DFT-r2SCAN predicts that ordered Sn-for-In substitution (1 per 8 In sites) in indium phosphide (InP) (F-43m, No. 216) (charge-neutral In7SnP8 cell with F-43m symmetry, under [111] uniaxial tensile stress, remaining stresses zero) has a minimum In–P distance at maximum stress among atoms that are neighbors in the unstrained crystal of 2.55 angstrom, a length of the longest original In–P bond at the stress maximum of 3.06 angstrom, a minimum Sn–P distance at maximum stress among atoms that are neighbors in the unstrained crystal of 2.59 angstrom and a length of the longest original Sn–P bond at the stress maximum of 3.05 angstrom.